Simulation summary

Formula  Space group  Case  Method  Result
D022 vanadium trialuminide  -  applied [100]–[001] shear of +3.6%  r²SCAN  DOS within ~0.2 eV of EF 0.215 states/eV per atom; average vF 2.031 10⁵ m/s; E_strain 6.782 meV/atom; stress in shear 4.192 GPa
trigonal Co2AlSi2  P-3m1  applied [1-100]–[11-20] shear of +1.12%  MS-B86bl  DOS within ~0.2 eV of EF 0.290 states/eV per atom
monoclinic CoPtNi4  Pm  -  r²SCAN  DOS within ~0.2 eV of EF 0.931 states/eV per atom; near-EF spin polarization -66.08 %; largest atomic spin magnetic moment 2.031 μ_B
1T-platinum diselenide  P-3m1  applied [1-100]–[11-20] shear of +3.6%  rev-vdW-DF2  DOS within ~0.2 eV of EF 0.279 states/eV per atom; average vF 4.319 10⁵ m/s; E_strain 4.823 meV/atom; stress in shear 2.108 GPa
HgSe  P63/mmc  -  r²SCAN  DOS within ~0.2 eV of EF 0.217 states/eV per atom; average vF 1.960 10⁵ m/s
cubic Sc2Rh6B  Fm-3m  -  LAK  DOS within ~0.2 eV of EF 0.600 states/eV per atom
W4CuAgGa2  Pm  +3% biaxial strain in the (001) plane  HSEsol  DOS within ~0.2 eV of EF 0.323 states/eV per atom; E_strain 24.21 meV/atom; avg. in-plane stress (+ = tension) 8.743 GPa
orthorhombic Hg7Cu  Cmmm  -  r2SCAN-L  DOS within ~0.2 eV of EF 0.322 states/eV per atom